GaAlO3 [R3c]
functional: PBEsol
atomic volume: 9.1 Å^3/atom

Ta4NbV3C8 [Pmm2]
functional: rMS-RPBEl
DOS within ~0.4 eV of EF: 0.423 states/eV per atom

BaZn2InSn [P4/nmm]
functional: rVV10
remark: doubtful: it includes the strain energy of another functional's geometry
ΔHf: -0.39 eV/atom

LaNbO4 [P21], neutral La vacancy, 24-atom cell
functional: HSE06
average nearest-neighbor outward relaxation at the defect site: 0.243 Å
largest atomic shift in the host crystal: 0.629 Å

half-Heusler TiPtGe [F-43m], W substituting for Ti, 1 in 8
functional: r2SCAN
total magnetization of the cell: 1.998 μB
maximum site-projected spin moment: 0.998 μB

Mg2ZrO4 [I41/amd], substitutional sodium impurity at the magnesium site, sublattice concentration 1/8
functional: HSE06
calculated largest spacing between adjacent energy levels near the Fermi level: 5.290 eV
calculated gap between the highest occupied and lowest unoccupied levels: 0.000 eV
total magnetization of the cell: 1 μB
maximum site-projected spin moment: 0.189 μB

LaAg2Sn2 [I4/mmm], neutral vacant tin site, simulation box of 25 atoms
functional: r2SCAN
DOS within ~0.4 eV of EF: 0.362 states/eV per atom

(010) Zr2CoNi surface [P21/m], 8.0 Å slab
functional: HISS
DOS within ~0.2 eV of EF: 0.550 states/eV per atom